{"compound": "Pt2PbSi", "space_group": "Pmc21", "method": "PET-MAD-S 1.6 (machine-learned potential)", "G_Hill [GPa]": 31.82, "VRH-averaged elastic modulus E [GPa]": 87.54}
{"compound": "La1 Na1 O6 Sn2", "space_group": "P4/mmm, tetragonal", "system": "at 12 GPa", "method": "revPBE+U", "G_Hill [GPa]": 82.75, "VRH-averaged elastic modulus E [GPa]": 217.3, "C11 [GPa]": 353.6, "C12 [GPa]": 98.84, "C13 [GPa]": 123.5}